Simulation summary

[HSE06+D3(BJ)] S_O near the a-HfO2/monolayer MoS2 interface, 1.4 Å into the amorphous HfO2 from interface 2, at a site bonded to 3 Hf (remark: one site in one model; one charge is only metastable; the glass itself may hold the carrier; includes a wider rearrangement of the stack; not converged with the cell's size; an unsure charge correction; its depth differs with its charge; this method missed its lab check; includes rebonding): vertical level above valence band of monolayer MoS2 (charge +5 to +4) = 1.24 eV, relaxation energy after the vertical transition (charge +5 to +4) = 1.34 eV, mass-weighted displacement ΔQ between the charge states (+5/+4) = 21.6 amu^½ Å